First-principles data

HSEsol predicts that Mg4CdS5 [P3m1] has a calculated bandgap of 2.6 eV. DFT-HSE06 predicts that Ba1 Hf1 O8 Rb2 Si2 [P3̄m1, No. 164] has a calculated bandgap of 5.9 eV. DFT-HSE06 predicts that CsK5As2 [P3m1] has a calculated bandgap of 0.6 eV. DFT-PBE predicts that As1 Ru1 Ta1 [F4̄3m, No. 216] has a calculated bandgap of 0.4 eV. DFT-HSE06 gives Ag1 Cs1 F2 [P4/nmm, No. 129] a calculated bandgap of 3.8 eV. DFT-HSE06 gives K2PdO2 [Immm] a calculated bandgap of 3.4 eV. DFT-PBE gives Li2 Pd1 Rh1 [Fm3̄m, No. 225] a calculated bandgap of 0.0 eV. DFT-r2SCAN gives Cu4Ni5O9 [C2/m] a calculated bandgap of 0.4 eV.